Simulation summary

| compound | symmetry | case | functional | remark | result |
|---|---|---|---|---|---|
| isolated neutral I–Xe atom pair | - | lowest electronic state found, classical scattering by the repulsive part of the potential, by centre-of-mass energy | scalar-relativistic MP2 | not checked against measurements | momentum-transfer cross section (at 100 eV) 6.59 Å²; momentum-transfer cross section (at 300 eV) 4.03 Å² |
| InGaZnO4 | P2/m | Hf on In's site next to Li on Zn's site, Ga and Zn ordered in rows, charge 0, on the In site with 6 O at 2.17 to 2.23 Å, atom: Li with 5 O at 1.97 to 2.28 Å, part of the defect | DFT-r2SCAN | - | Bader charge of Li (ground state) 0.86 e |
| YPdSi | Pmmn | r2SCAN structure, axes a < c < b | LAK | - | mean Fermi velocity 5.30 ×10⁵ m/s |
| glassy Ga<sub>2</sub>O<sub>3</sub> | - | O atom (bonded to 3 Ga at 1.85 to 1.87 Å), defect-free, quenched sample 4 | DFT-r2SCAN | such values missed their lab check; a learned potential made the glass | quadrupole coupling C_Q of ¹⁷O 6.16 MHz; field-gradient asymmetry η 0.25 |